When the (100) surface of PbO2 in Pnma (12.2 Å film) is calculated with MACE-MPA-0 (machine-learned potential), the surface energy is 0.51 J/m2.
When a NiFr2Cl6(110) slab in Fm-3m (thickness t = 3.6 Å) is calculated with r2SCAN+rVV10, the surface energy is 0.22 J/m2.
When the (100) surface of Sc2MoGa5 in I4mm (6.1 Å film) is calculated with PET-OMAD-S (machine-learned potential), the surface energy is 1.40 J/m2.
We ran PET-MAD-S 1.6 (machine-learned potential) on a Nb2CSb(11-20) slab in R-3m (thickness t = 6.5 Å) and found that its surface energy is 1.89 J/m2.